M05-2X gives a Mo(Te)^{0} center (site 3 of 3) in Mo2STe3 (space group P-6m2, no. 187) (36 atoms per supercell) (remark: doubtful: the moment doesn't fit the electron count, so bands are partly filled on this k-mesh) a calculated energy gap between occupied and unoccupied states of 0.000 eV, a total spin magnetic moment of the cell of 1 Bohr magnetons and a highest spin moment of any atom of 0.362 Bohr magnetons.